When a neutral Mn monovacancy in MnFe2NiAl4 (R-3m) (Mn-rich conditions) is calculated with r2SCAN meta-GGA, the defect formation enthalpy ΔHf is 0.58 eV.